DFT results

compound & space group & system & method & remark & result \\
\hline
Cu3Mn2O6Sb & C2/m, monoclinic & - & PBE+U & - & a-axis lattice constant 5.633 Å; lattice constant b 9.796 Å; lattice parameter c 6.134 Å; conventional unit cell angle β 108.6 deg \\
As7Ni16V6 & Fm-3m, cubic & - & PBE & - & formation enthalpy -0.23 eV per atom \\
C3GeO8 & C2, monoclinic & - & LDA & doubtful: it includes the strain energy of another functional's geometry & formation enthalpy -1.38 eV per atom \\
MgO6Zn5 & P3m1, trigonal & +2% biaxial strain parallel to (0001), zero out-of-plane strain & PBE0@PBE & - & theoretical band gap E_g 3.34 eV \\